Simulation summary

When the neutral point defect V_{Ag} (next to 8 Ag, 1 Mg and 3 Y) in monoclinic MgYAg₆ (#12) (calculated in a cell of 32 atoms) is calculated with r²SCAN, the density of states within about 0.4 eV of the Fermi energy is 0.386 states/eV per atom.

We ran PBEsol+SOC on the neutral point defect As_{Pt} in cubic MgPtAs (#216) (calculated in a cell of 48 atoms) (remark: doubtful) and found that its density of states within about 0.4 eV of the Fermi energy is 0.370 states/eV per atom.

We ran GGA-PBEsol on rhombohedral Co₃PdNi (#160) and found that its density of states within about 0.4 eV of the Fermi energy is 1.141 states/eV per atom, its spin polarization near the Fermi level is -64.42 %, its modulus of rigidity (Hill average) is 104.5 GPa, its Hill-averaged Young's modulus is 271.6 GPa, its elastic stiffness c11 is 396.0 GPa and its elastic stiffness c12 is 151.4 GPa.

We ran DFT-LDA on the neutral point defect V_{Bi} in rhombohedral AuBi₂Sb (#166) (calculated in a cell of 28 atoms) and found that its density of states within about 0.4 eV of the Fermi energy is 0.499 states/eV per atom.

When the neutral point defect Zn_{Ag} (site 5 of 5) in tetragonal Ag₁₂Zn₃Sn (#123) (calculated in a cell of 32 atoms) is calculated with DFT-LDA, the density of states within about 0.4 eV of the Fermi energy is 0.284 states/eV per atom.

We ran HISS on the neutral point defect C_{Al} in tetragonal LaMn₂Al₂C (#123) (calculated in a cell of 24 atoms) and found that its density of states within about 0.4 eV of the Fermi energy is 0.245 states/eV per atom, its spin polarization near the Fermi level is 12.46 %, its net spin magnetic moment per cell is 21.52 Bohr magnetons and its max. atomic spin moment ms is 3.138 Bohr magnetons.

When trigonal Sn₂S₃Te (#156) is calculated with r2SCAN+rVV10, the density of states within about 0.4 eV of the Fermi energy is 0.199 states/eV per atom.

When a neutral Te vacancy (site 2 of 3) in Ge5Te6 (C2/m) (33-atom cell) is calculated with HISS, the density of states within about 0.4 eV of the Fermi energy is 0.198 states/eV per atom.

When the point defect Br_{Te} (next to 3 Hf) in trigonal HfSnSe₂Te₂ (#156) (1/8 substitution) is calculated with r2SCAN+D3(BJ), the density of states within about 0.4 eV of the Fermi energy is 0.292 states/eV per atom.

When monoclinic SrRuP₂O₈ (#12) is calculated with GGA-PBEsol, the density of states within about 0.4 eV of the Fermi energy is 0.237 states/eV per atom, the spin polarization near the Fermi level is -70.94 %, the modulus of rigidity (Hill average) is 44.26 GPa, the Hill-averaged Young's modulus is 110.9 GPa, the max. atomic spin moment ms is 1.149 Bohr magnetons and the ν_VRH is 0.252.

We ran r²SCAN on the point defect Pt_{Rh} in monoclinic Ir₄Rh (#12) (1/6 substitution) and found that its density of states within about 0.4 eV of the Fermi energy is 0.975 states/eV per atom.

We ran r2SCAN+rVV10 on the point defect Co_{Ir} in cubic Ba₂Ir₃O₉ (#197) (1/6 substitution) and found that its density of states within about 0.4 eV of the Fermi energy is 0.404 states/eV per atom, its spin polarization near the Fermi level is -15.03 %, its net spin magnetic moment per cell is 1.988 Bohr magnetons and its max. atomic spin moment ms is 0.754 Bohr magnetons.

We ran rVV10 on Nb substituting for Ta (site 2 of 2) in HfZrTa2Se8 (Cm) (1 in 4) and found that its density of states within about 0.4 eV of the Fermi energy is 0.446 states/eV per atom.

We ran r²SCAN on the point defect Mo_{Ta} in tetragonal Ta₂Ni₉Al (#123) (1/8 substitution) and found that its density of states within about 0.4 eV of the Fermi energy is 0.751 states/eV per atom.

When triclinic W₂SnTe₄Se₂ (#1) is calculated with rev-vdW-DF2, the density of states within about 0.4 eV of the Fermi energy is 0.461 states/eV per atom.

When monoclinic SnSi₃C (#8) is calculated with r²SCAN, the density of states within about 0.4 eV of the Fermi energy is 0.246 states/eV per atom.

When rhombohedral TaIrCu₃Ni (#160) is calculated with DFT-LDA, the density of states within about 0.4 eV of the Fermi energy is 0.605 states/eV per atom.

When tetragonal Sr₃Co₂O₄Cl₂ (#139) is calculated with GGA-PBEsol, the density of states within about 0.4 eV of the Fermi energy is 0.546 states/eV per atom, the spin polarization near the Fermi level is -76.08 %, the modulus of rigidity (Hill average) is 39.58 GPa, the Hill-averaged Young's modulus is 99.83 GPa, the elastic stiffness c11 is 150.2 GPa and the elastic stiffness c12 is 100.8 GPa.

We ran optB88-vdW on the neutral point defect Ti_{Pt} (site 1 of 2) in trigonal TiPt₃Se₈ (#164) (calculated in a cell of 36 atoms) (remark: doubtful: the average over energy may be far from the value at the Fermi level itself, and can even change the other way) and found that its density of states within about 0.4 eV of the Fermi energy is 0.367 states/eV per atom.

We ran vdW-DF3-opt2 on the neutral point defect V_{C} (site 1 of 5) in monoclinic Si₇C₅ (#6) (calculated in a cell of 48 atoms) and found that its density of states within about 0.4 eV of the Fermi energy is 0.187 states/eV per atom.

When hexagonal Pd₆Ge₂S (#189) is calculated with r²SCAN, the density of states within about 0.4 eV of the Fermi energy is 0.357 states/eV per atom.

We ran r²SCAN on cubic MnPdNi₄ (#216) and found that its density of states within about 0.4 eV of the Fermi energy is 1.093 states/eV per atom, its spin polarization near the Fermi level is -66.06 % and its max. atomic spin moment ms is 4.070 Bohr magnetons.

When a neutral Mn vacancy in MnIn2SnO6 (R3) (40-atom cell) is calculated with GGA-PBEsol, the density of states within about 0.4 eV of the Fermi energy is 0.168 states/eV per atom, the spin polarization near the Fermi level is 94.97 %, the net spin magnetic moment per cell is 12.97 Bohr magnetons and the max. atomic spin moment ms is 3.636 Bohr magnetons.

We ran HSE03 on Hf substituting for Ag (site 1 of 2) in 4H-Ag (P63/mmc) (1 in 36) and found that its density of states within about 0.4 eV of the Fermi energy is 0.273 states/eV per atom.